Computed values

[r²SCAN] Bi4Au2O9 (space group P-421c): magnetization M = 0.00 μB/atom
[r²SCAN] CaSi4Y (space group I-4m2): crystallographic density Dx = 3.34 g/cc, signed distance to the hull of all other phases (positive above) = 43 meV per atom, atomization energy per atom = 4.64 eV per atom, density of states at the Fermi energy = 0.32 per eV per atom